acid dissociation [Ag(C5H7O2)(H2O)] ⇌ [Ag(C5H7O2)(OH)]⁻ + H⁺ in water, ligand, in any protonation state: acetylacetonate by ωB97M-V/SMD//B3LYP-D4 with no outer waters and a literature proton hydration energy (remark: this method missed its lab check; the method's mean absolute error on like measurements is 4.1 log units) => pKa value at 25 °C 10.9, standard reaction Gibbs energy at 25 °C 62.5 kJ/mol
acid dissociation [Sr(C4H4O6)(H2O)6] ⇌ [Sr(C4H4O6)(OH)(H2O)5]⁻ + H⁺ in water, ligand, in any protonation state: L-tartrate by ωB97M-V/C-PCM//B3LYP-D4 with no outer waters and a literature proton hydration energy (remark: the same calculation in ωB97M-V/SMD missed its lab check) => pKa value at 25 °C 18.3
the aqueous equilibrium [SnCl2(H2O)] ⇌ [SnCl2(OH)]⁻ + H⁺ by r2SCAN-D4/SMD//B3LYP-D4 with no outer waters and a literature proton hydration energy (remark: the same calculation in ωB97M-V/SMD missed its lab check; the method's mean absolute error on like measurements is 4.0 log units) => pKa value at 25 °C 3.7
acid dissociation [Ru(C2O4)(H2O)4] ⇌ [Ru(C2O4)(OH)(H2O)3]⁻ + H⁺ in water, ligand, in any protonation state: oxalate by ωB97M-V/C-PCM//B3LYP-D4 with no outer waters and a literature proton hydration energy (remark: the same calculation in ωB97M-V/SMD missed its lab check) => pKa value at 25 °C 12.7
formation of [Mg(C2H4O7P2)(H2O)4]²⁻(aq) and H⁺(aq) from [Mg(C2H5O7P2)(H2O)4]⁻(aq), ligand, in any protonation state: 1-hydroxyethane-1,1-diphosphonate by r2SCAN-D4/SMD//B3LYP-D4 with no outer waters and a literature proton hydration energy (remark: the same calculation in ωB97M-V/SMD missed its lab check; the method's mean absolute error on like measurements is 4.0 log units) => pKa value at 25 °C 10.8
formation of neutral [Pt(C2H4NO2)(OH)(H2O)] and H⁺ from the [Pt(C2H4NO2)(H2O)2]⁺ cation in water, ligand, in any protonation state: glycinate by DLPNO-CCSD(T)/CBS//B3LYP-D4 plus ωB97M-V/SMD solvation with no outer waters and a literature proton hydration energy (remark: the same calculation in ωB97M-V/SMD missed its lab check; the method's mean absolute error on like measurements is 4.4 log units) => pKa value at 25 °C 4.1
dissociation of aqueous [Pt(C3H4N2)(H2O)3]²⁺ into [Pt(C3H4N2)(OH)(H2O)2]⁺ and H⁺, ligand, in any protonation state: pyrazole by ωB97M-V/SMD//B3LYP-D4 with 12 explicit outer waters (remark: this method missed its lab check; the method's mean absolute error on like measurements is 1.6 log units) => pKa value at 25 °C 4.7, standard reaction Gibbs energy at 25 °C 26.7 kJ/mol
formation of neutral [Au(C3H4N2)(OH)] and H⁺ from the [Au(C3H4N2)(H2O)]⁺ cation in water, ligand, in any protonation state: imidazole by ωB97M-V/C-PCM//B3LYP-D4 with no outer waters and a literature proton hydration energy (remark: the same calculation in ωB97M-V/SMD missed its lab check) => pKa value at 25 °C 1.7